First-principles data

hybrid DFT (HSE06) run on Hf3 O12 Sr4 Zr1 in P-1 finished: calculated band gap E_g = 5.66 eV
DFT (r2SCAN) run on Hf3 Ta1 V8 in P3m1 finished: calculated band gap E_g = 0.00 eV
hybrid DFT (HSE06) run on BiTiSe2 in P2/c finished: calculated band gap E_g = 0.00 eV
hybrid DFT (HSE06) run on Hf1 Te3 Ti1 in P2₁/m finished: calculated band gap E_g = 0.00 eV
hybrid DFT (HSE06) run on BaVAs2O8 in P21/c finished: calculated band gap E_g = 4.16 eV
hybrid DFT (HSE06) run on Nb2 O12 Sr6 Zn1 in C2/m finished: calculated band gap E_g = 3.67 eV
r2SCAN+U+rVV10 run on I6 Mn1 Pa1 in C2/m finished: calculated band gap E_g = 1.04 eV
hybrid DFT (HSE06) run on Sr10(PO4)6S in P-3 finished: calculated band gap E_g = 4.71 eV
r2SCAN+rVV10 run on Ba2CuTeS5 in Cmc21 finished: calculated band gap E_g = 0.24 eV
hybrid DFT (HSE06) run on Ag3 Ho1 S6 Y2 in C2/m (remark: 4f levels left out) finished: calculated band gap E_g = 2.98 eV
hybrid DFT (HSE06) run on Li2 Mn1 S4 Si1 in Pna2₁ finished: calculated band gap E_g = 3.84 eV
GW (G0W0 from r2SCAN) run on Ag2CdSiSeS3 in Cm finished: calculated band gap E_g = 2.02 eV
DFT (r2SCAN) run on Ag1 Sr2 in C2/m finished: calculated band gap E_g = 0.00 eV
hybrid DFT (HSE06) run on K3 Rb1 Sn2 Zn2 in Pm finished: calculated band gap E_g = 0.65 eV
DFT (r2SCAN) run on C1 Cr1 Ge1 V1 in P-3m1 finished: calculated band gap E_g = 0.00 eV
hybrid DFT (HSE06) run on La2 Se4 Sr1 in Pnma finished: calculated band gap E_g = 2.22 eV
hybrid DFT (HSE06) run on Cs2 O6 Pd1 Po1 in P-3m1 finished: calculated band gap E_g = 3.36 eV
hybrid DFT (HSE06) run on Y6Si2Te3Se in C2/m finished: calculated band gap E_g = 0.00 eV
r2SCAN+U+rVV10 run on TlCrSnCl6 in P312 finished: calculated band gap E_g = 1.68 eV
hybrid DFT (HSE06) run on Cr1 O6 Sn1 Ta1 in P-31c finished: calculated band gap E_g = 4.07 eV
hybrid DFT (HSE06) run on Cs1 Se3 Te1 in P2₁/c finished: calculated band gap E_g = 1.30 eV
hybrid DFT (HSE06) run on Cl6 Hg1 Na2 Pb1 in R3 finished: calculated band gap E_g = 3.43 eV
hybrid DFT (HSE06) run on C14H15ClO2S in P-1 finished: calculated band gap E_g = 4.33 eV
hybrid DFT (HSE06) run on La2 N6 Pa1 Pu1 in P2₁/c finished: calculated band gap E_g = 1.89 eV